Simulation summary

[r2SCAN] Ba2GdCmO6 in Fm-3m, #225, 155Gd Mössbauer effect: isomer shift against a source in SmPd3 (Gd) = 0.30 mm/s, quadrupole coupling (Gd) = 2.60 mm/s, field gradient Vzz (Gd) = 5.90 ×10²¹ V/m², field gradient's asymmetry (Gd) = 0.00
[r2SCAN] F8GdLaLi2 in I-4, #82, 155Gd Mössbauer effect: isomer shift against a source in SmPd3 (Gd) = 0.61 mm/s, quadrupole coupling (Gd) = -2.57 mm/s, field gradient Vzz (Gd) = -5.84 ×10²¹ V/m², field gradient's asymmetry (Gd) = 0.00
[r2SCAN] Gd2HfO5 in C2/c, #15, 155Gd Mössbauer effect: isomer shift against a source in SmPd3 (Gd) = 0.48 mm/s, quadrupole coupling (Gd) = -6.88 mm/s, field gradient Vzz (Gd) = -15.6 ×10²¹ V/m², field gradient's asymmetry (Gd) = 0.69
[r2SCAN] GdMo16O44 in P1, #1, 155Gd Mössbauer effect: isomer shift against a source in SmPd3 (Gd) = 0.62 mm/s, quadrupole coupling (Gd) = -3.50 mm/s, field gradient Vzz (Gd) = -7.96 ×10²¹ V/m², field gradient's asymmetry (Gd) = 0.95
[r2SCAN] NaCl-type GdS, 155Gd Mössbauer effect: isomer shift against a source in SmPd3 (Gd) = 0.72 mm/s, quadrupole coupling (Gd) = -0.20 mm/s, field gradient Vzz (Gd) = -0.46 ×10²¹ V/m², field gradient's asymmetry (Gd) = 0.00
[r2SCAN] Au4GdY3 in Pm, #6, 155Gd Mössbauer effect: isomer shift against a source in SmPd3 (Gd) = 0.25 mm/s, quadrupole coupling (Gd) = 4.14 mm/s, field gradient Vzz (Gd) = 9.40 ×10²¹ V/m², field gradient's asymmetry (Gd) = 0.43
[r2SCAN] GdO6SbSr2 in P21/c, #14, 155Gd Mössbauer effect: isomer shift against a source in SmPd3 (Gd) = 0.46 mm/s, quadrupole coupling (Gd) = 1.18 mm/s, field gradient Vzz (Gd) = 2.68 ×10²¹ V/m², field gradient's asymmetry (Gd) = 0.11
[r2SCAN] GdInPt4 in F-43m, #216, 155Gd Mössbauer effect: isomer shift against a source in SmPd3 (Gd) = 0.49 mm/s, quadrupole coupling (Gd) = 0.00 mm/s
[r2SCAN] CsGdO8Se2 in P-3, #147, 155Gd Mössbauer effect: isomer shift against a source in SmPd3 (Gd) = 0.56 mm/s, quadrupole coupling (Gd) = -2.61 mm/s, field gradient Vzz (Gd) = -5.93 ×10²¹ V/m², field gradient's asymmetry (Gd) = 0.00
[r2SCAN+rVV10] GdNHBr in P63mc, 155Gd Mössbauer spectrum: isomer shift against a source in SmPd3 (Gd) = 0.47 mm/s, quadrupole coupling (Gd) = 14.64 mm/s, field gradient Vzz (Gd) = 33.3 ×10²¹ V/m², field gradient's asymmetry (Gd) = 0.00
[r2SCAN+rVV10] Na3GdBr6 in P21/c, 155Gd Mössbauer spectrum: isomer shift against a source in SmPd3 (Gd) = 0.52 mm/s, quadrupole coupling (Gd) = -0.98 mm/s, field gradient Vzz (Gd) = -2.23 ×10²¹ V/m², field gradient's asymmetry (Gd) = 0.55
[r2SCAN] GdCrIrO6 in P-31c, 155Gd Mössbauer spectrum: isomer shift against a source in SmPd3 (Gd) = 0.53 mm/s, quadrupole coupling (Gd) = -2.30 mm/s, field gradient Vzz (Gd) = -5.24 ×10²¹ V/m², field gradient's asymmetry (Gd) = 0.00
[r2SCAN] F6Fr2GdTl in Fm-3m, #225, 155Gd Mössbauer effect: isomer shift against a source in SmPd3 (Gd) = 0.53 mm/s, quadrupole coupling (Gd) = 0.00 mm/s
[r2SCAN] AgGdO12P4 in P21/c, #14, 155Gd Mössbauer effect: isomer shift against a source in SmPd3 (Gd) = 0.62 mm/s, quadrupole coupling (Gd) = 4.62 mm/s, field gradient Vzz (Gd) = 10.5 ×10²¹ V/m², field gradient's asymmetry (Gd) = 0.68
[r2SCAN+rVV10] GdSbTe3 in R3m, #160, 155Gd Mössbauer effect: isomer shift against a source in SmPd3 (Gd) = 0.49 mm/s, quadrupole coupling (Gd) = -0.02 mm/s, field gradient Vzz (Gd) = -0.04 ×10²¹ V/m², field gradient's asymmetry (Gd) = 0.39
[r2SCAN+rVV10] SrGdAuSe3 in Cmcm, 155Gd Mössbauer spectrum: isomer shift against a source in SmPd3 (Gd) = 0.59 mm/s, quadrupole coupling (Gd) = 2.19 mm/s, field gradient Vzz (Gd) = 4.97 ×10²¹ V/m², field gradient's asymmetry (Gd) = 0.41
[r2SCAN] Gd2Pt4Si3Zn in P-4m2, #115, 155Gd Mössbauer effect: isomer shift against a source in SmPd3 (Gd) = 0.58 mm/s, quadrupole coupling (Gd) = 3.02 mm/s, field gradient Vzz (Gd) = 6.85 ×10²¹ V/m², field gradient's asymmetry (Gd) = 0.19
[r2SCAN] Au2Gd3In3Rh in P-62m, #189, 155Gd Mössbauer effect: isomer shift against a source in SmPd3 (Gd) = 0.38 mm/s
[r2SCAN] GdZn2 in Imma, #74, 155Gd Mössbauer effect: isomer shift against a source in SmPd3 (Gd) = 0.38 mm/s, quadrupole coupling (Gd) = -2.46 mm/s, field gradient Vzz (Gd) = -5.59 ×10²¹ V/m², field gradient's asymmetry (Gd) = 0.48
[r2SCAN] GdMn4PaSi4 in P4/mmm, #123, 155Gd Mössbauer effect: isomer shift against a source in SmPd3 (Gd) = 0.53 mm/s, quadrupole coupling (Gd) = -1.56 mm/s, field gradient Vzz (Gd) = -3.54 ×10²¹ V/m², field gradient's asymmetry (Gd) = 0.81
[r2SCAN] GdLi8O6 in R-3, #148, 155Gd Mössbauer effect: isomer shift against a source in SmPd3 (Gd) = 0.16 mm/s, quadrupole coupling (Gd) = -4.71 mm/s, field gradient Vzz (Gd) = -10.7 ×10²¹ V/m², field gradient's asymmetry (Gd) = 0.00
[r2SCAN] CuGdMg in P-62m, #189, 155Gd Mössbauer effect: isomer shift against a source in SmPd3 (Gd) = 0.26 mm/s, quadrupole coupling (Gd) = 2.42 mm/s, field gradient Vzz (Gd) = 5.50 ×10²¹ V/m², field gradient's asymmetry (Gd) = 0.16
[r2SCAN+rVV10] Gd2Sb4Zn in P-4m2, #115, 155Gd Mössbauer effect: isomer shift against a source in SmPd3 (Gd) = 0.64 mm/s, quadrupole coupling (Gd) = 2.32 mm/s, field gradient Vzz (Gd) = 5.26 ×10²¹ V/m², field gradient's asymmetry (Gd) = 0.96
[r2SCAN] B2GdOs2 in Fddd, #70, 155Gd Mössbauer effect: isomer shift against a source in SmPd3 (Gd) = 0.46 mm/s, quadrupole coupling (Gd) = -5.60 mm/s, field gradient Vzz (Gd) = -12.7 ×10²¹ V/m², field gradient's asymmetry (Gd) = 0.57
[r2SCAN] GdIr2U in P21/m, #11, 155Gd Mössbauer effect: isomer shift against a source in SmPd3 (Gd) = 0.19 mm/s, quadrupole coupling (Gd) = -0.83 mm/s, field gradient Vzz (Gd) = -1.89 ×10²¹ V/m², field gradient's asymmetry (Gd) = 0.28
[r2SCAN] CsGd(NH2)4 in Cc, 155Gd Mössbauer spectrum: isomer shift against a source in SmPd3 (Gd) = 0.41 mm/s, quadrupole coupling (Gd) = -1.95 mm/s, field gradient Vzz (Gd) = -4.42 ×10²¹ V/m², field gradient's asymmetry (Gd) = 0.92
[r2SCAN+rVV10] CuGdRbTe3 in Cmcm, #63, 155Gd Mössbauer effect: isomer shift against a source in SmPd3 (Gd) = 0.51 mm/s, quadrupole coupling (Gd) = -1.34 mm/s, field gradient Vzz (Gd) = -3.04 ×10²¹ V/m², field gradient's asymmetry (Gd) = 0.42
[r2SCAN] CoGdSi2 in Cmcm, #63, 155Gd Mössbauer effect: isomer shift against a source in SmPd3 (Gd) = 0.53 mm/s, quadrupole coupling (Gd) = 2.93 mm/s, field gradient Vzz (Gd) = 6.66 ×10²¹ V/m², field gradient's asymmetry (Gd) = 0.31
[r2SCAN] Eu3Gd(PO4)4 in Cm, 155Gd Mössbauer spectrum: isomer shift against a source in SmPd3 (Gd) = 0.60 mm/s, quadrupole coupling (Gd) = -3.78 mm/s, field gradient Vzz (Gd) = -8.59 ×10²¹ V/m², field gradient's asymmetry (Gd) = 0.02
[r2SCAN+rVV10] Cl5GdRb2 in Pnma, #62, 155Gd Mössbauer effect: isomer shift against a source in SmPd3 (Gd) = 0.58 mm/s, quadrupole coupling (Gd) = -3.84 mm/s, field gradient Vzz (Gd) = -8.73 ×10²¹ V/m², field gradient's asymmetry (Gd) = 0.03
[r2SCAN] GdIn2Ni9 in P4/mbm, #127, 155Gd Mössbauer effect: isomer shift against a source in SmPd3 (Gd) = 0.38 mm/s, quadrupole coupling (Gd) = -3.46 mm/s, field gradient Vzz (Gd) = -7.86 ×10²¹ V/m², field gradient's asymmetry (Gd) = 0.00
[r2SCAN+rVV10] FrGdSe3Zn in Cmcm, #63, 155Gd Mössbauer effect: isomer shift against a source in SmPd3 (Gd) = 0.51 mm/s, quadrupole coupling (Gd) = 2.44 mm/s, field gradient Vzz (Gd) = 5.53 ×10²¹ V/m², field gradient's asymmetry (Gd) = 0.30